Calculated properties

* A15 IrV3, element: N: r2SCAN meta-GGA mean nitrogen binding energy in the N-filled host 0.93 eV